Computed values

| Compound | Space group | Method | Result |
|---|---|---|---|
| URb2Te4 | No. 139 | r²SCAN+rVV10 | field gradient Vzz (Rb) -0.87 ×10²¹ V/m²; field gradient's asymmetry (Rb) 0.00; quadrupole coupling size (Rb) 2.81 MHz; highest NQR line (Rb) 1.41 MHz |
| BiPb2LiTe4 | No. 10 | r²SCAN+rVV10 | field gradient Vzz (Li) 0.006 ×10²¹ V/m²; field gradient's asymmetry (Li) 0.67; quadrupole coupling size (Li) 0.0055 MHz; highest NQR line (Li) 0.0029 MHz; field gradient Vzz (Bi) -12.4 ×10²¹ V/m²; field gradient's asymmetry (Bi) 0.05 |
| Mg2La6ON | No. 225 | r²SCAN+rVV10 | field gradient Vzz (N) 0.00 ×10²¹ V/m² |
| TlCuThTe3 | Cmcm | r²SCAN+rVV10 | field gradient Vzz (Tl) -4.68 ×10²¹ V/m²; field gradient's asymmetry (Tl) 0.62; field gradient Vzz (Cu) -0.28 ×10²¹ V/m²; field gradient's asymmetry (Cu) 0.80; quadrupole coupling size (Cu) 1.50 MHz; highest NQR line (Cu) 0.827 MHz |
| Rb3Tl2InI6 | C2/m | r²SCAN+rVV10 | field gradient Vzz (Tl) 1.02 ×10²¹ V/m²; field gradient's asymmetry (Tl) 0.03; field gradient Vzz (In) 0.39 ×10²¹ V/m²; field gradient's asymmetry (In) 0.05; quadrupole coupling size (In) 7.21 MHz; highest NQR line (In) 1.20 MHz |
| AlAgP2Se6 | No. 5 | r²SCAN+rVV10 | field gradient Vzz (P) -0.099 ×10²¹ V/m²; field gradient's asymmetry (P) 0.86 |
| HfNi2Si | No. 194 | r2SCAN | field gradient Vzz (Ni) -0.69 ×10²¹ V/m²; field gradient's asymmetry (Ni) 0.00; quadrupole coupling size (Ni) 2.69 MHz; highest NQR line (Ni) 1.34 MHz; field gradient Vzz (Hf) -12.6 ×10²¹ V/m²; field gradient's asymmetry (Hf) 0.00 |
| RbSn2(PO4)3 | R-3 | r2SCAN | field gradient Vzz (P) -0.75 ×10²¹ V/m²; field gradient's asymmetry (P) 0.91 |